Simulation summary

Task: estimate the r2SCAN on HSE06 geometries result for a gallium–magnesium defect pair (GaAl–MgAl) in corundum (alumina) (charge +1, spin 1, about C1 symmetry, nucleus: O with 3 Al at 1.83 to 1.92 Å and 1 Mg at 1.96 Å, 4.24 Å from the atom with the most spin) (remark: in a test radical the isotropic part was over 25% off the all-electron value).
Answer: isotropic ¹⁷O hyperfine constant A_iso -7.47 MHz and A_dip(¹⁷O) (A∥ = A_iso + 2A_dip) -8.78 MHz

Task: estimate the HSE06 result for Ca on Hf's site next to a vacancy of O in monoclinic HfO2 (P21/c) (charge -1, spin 1/2, on the O site with 3 Hf at a mean 2.08 Å, about C1 symmetry, nucleus: O with 3 Hf at 2.09 to 2.22 Å and 1 Ca at 2.33 Å, 4.52 Å from the atom with the most spin).
Answer: isotropic ¹⁷O hyperfine constant A_iso -6.92 MHz, A_dip(¹⁷O) (A∥ = A_iso + 2A_dip) -2.94 MHz, nuclear quadrupole coupling constant of ¹⁷O 2.10 MHz, EFG asymmetry parameter η 0.07, Voronoi atomic spin population ρ 0.037 electrons and s contribution to the site's PAW-sphere spin magnetisation 0.001 electrons